First-principles data

RPBE on rescaled r²SCAN geometries predicts that a freestanding 0.49 nm thick membrane with (111) surface orientation, made of Nb3Al [Pm-3n] (7-layer slab, Al-terminated on both sides) (remark: not checked against measurements) has a formation energy per atom relative to the bulk compound at 0 K (chemical potential of excess atoms taken from aluminum metal) of 0.808 eV/atom and an excess energy per unit nominal surface area at 0 K with metallic aluminum as the reference for surplus atoms of 1.77 J/m2.
rev-vdW-DF2 with HSE06 band edges gives Pt on Al's site in luzonite Ga3AlAs4 [P-43m] (an ordered alloy, with the pure elements as reservoirs) (remark: a lower state may be missing; not checked against measurements) an energy of defect formation with the Fermi level at the gap centre of 2.21 eV and a thermodynamically stable charge state at EF = E_VBM + Eg/2 of -1 e.
ωB97M-V without VV10//ωB97X-D3(BJ) predicts that gaseous AsCl2(OiPr) (name: dichloro(isopropoxy)arsine) (remark: not checked against measurements) has an α_iso (static, electronic) of 15.0 Å³.
PBEsol gives a CaTiO3-based perovskite alloy with 1 La on the Ca sublattice and 1 Sc on the Ti sublattice per 8 formula units (one special quasirandom structure, stress-free geometry, space group P1, pseudocubic a ≤ b ≤ c, mechanically clamped single domain at 0 K) (remark: the same calculation in r2SCAN+rVV10 missed its lab check; the perovskite cell's tilts and polarity may come from its cation order; a very soft mode makes the permittivity uncertain along one axis; functionals disagree on how polar it is; the cell is polar, so this may be a frozen ferroelectric's response; r2SCAN+rVV10 overestimates undoped CaTiO3's permittivity) a Tr(ε_static)/3 of 185, a static dielectric constant ε0 in the a direction of 278, an εb(0) of 147 and a c-axis static dielectric constant of 128.
harmonic transition-state theory on r²SCAN+rVV10//rev-vdW-DF2 predicts that the elementary step Si2H6* → SiH3SiH2* + H* on the Si termination of CoSi2(111) at 5.4 nm⁻² Co precoverage (surface cell area 1.12 nm²) (remark: the same calculation in rev-vdW-DF2 missed its lab check on clean surfaces' barriers; may include the slab's own magnetism; no saddle was found on the path; may be too fast, as any rise to the separated fragments isn't counted; a reactant or product has no intact minimum) has a 300 °C reverse rate constant per site at unit coverages, log10(k/s⁻¹) of 5.4.
HSE06 ΔSCF gives a Si atom (bonded to 3 O at 1.61 to 1.65 Å and 1 Si at 2.37 Å; 1.4 Å from the defect's centre; 4.2 Å into the amorphous SiO2 from the interface) at an O vacancy (charge 0; 4.6 Å into the amorphous SiO2 from the interface) in a stack of m-phase HfO2(001) on an amorphous SiO2 layer (remark: atoms' shifts narrowly missed their lab check; one small model of the interface; the frozen core made Si's shifts 12% too large in test molecules) a Si 2p binding energy shift relative to the average inside the defect-free amorphous SiO2 of -0.72 eV.
RPBE//rev-vdW-DF2 gives the reaction Ir(EtCp)(CO)2* + O* → Ir(cyclo[C(CHCH3)CHCHCHCH])(CO)2* + OH* on Ir(111) precovered with 7.4 O per nm² (1.61 nm² cell) an activation energy relative to the separately adsorbed reactants of 1.50 eV.
r2SCAN predicts that an O atom (bonded to 2 In and 1 Ga at 1.85 to 2.15 Å) in amorphous In-Ga-Zn oxide (In:Ga:Zn = 3:2:1) (defect-free, quenched sample 7) (remark: such values missed their lab check; a learned potential made the glass) has a ¹⁷O quadrupole coupling constant (C_Q) of 5.64 MHz and an electric-field-gradient (EFG) asymmetry η of 0.43.
HSE06 ΔSCF gives a Si atom (bonded to 2 Si at 2.41 to 2.47 Å and 1 Ge at 2.58 Å; 1.7 Å from the defect's centre; 0.5 Å into the Si from the interface) at a Si vacancy (charge -2; 0.7 Å into the Si0.5Ge0.5 from the interface) in a stack of pseudomorphic Si0.5Ge0.5 on Si(001) (remark: atoms' shifts narrowly missed their lab check; one small model of the interface; the frozen core made Si's shifts 12% too large in test molecules) a Si 2p CLS vs. the same atom with the defect absent of -0.08 eV.
rev-vdW-DF2 gives the reaction Co(tmeda)(CH3)Cl* + H* → Co(tmeda)Cl* + CH4* on Al/Co-terminated CoAl(110) (tmeda: tetramethylethylenediamine) (remark: this method missed its lab check; the path's real top is probably higher; only an estimate, as no saddle converged; further bonds break past the saddle) an activation energy relative to the separately adsorbed reactants of 1.11 eV.
PBEsol on rescaled r²SCAN geometries gives (100) cleavage with Te replacing Cu atoms at the fracture plane in Cu [Fm-3m] (3.92 Te atoms/nm² (1 per 4 primitive surface cells), charge-neutral supercell, cleaved between atomic layers 1.79 Å apart) (remark: not checked against measurements) a rigid ΔW_sep per Te atom (doped minus pure crystal) of -1.67 eV, a maximum traction under rigid separation (estimated at the r2SCAN peak-traction opening) of 17.9 GPa and a relative change in peak traction compared with the pure crystal, estimated at the r2SCAN peak opening of -28.2 %.
r²SCAN+rVV10 gives an unsupported (010) nanosheet comprising 6 cationic layers of orthorhombic Pca21-HfO2 (c as the polar axis, 1 surface oxygen exchanged one-for-one for NH on each side per 26 Å² cell) (remark: not checked against measurements; the bare film is only metastable) a substitution energy relative to the clean slab, per O replaced by NH, with NH3 as reactant and H2O as by-product (negative if exothermic) of 1.136 eV.